Calculated properties

Pb2BiInS5 in Cmc21
functional: DFT (r2SCAN)
remark: doubtful
mean electron mass: 0.36 electron masses

V2In3 in C2/m
functional: DFT (r2SCAN)
mean distance from the In site to its first shell of neighbours: 3.165 Å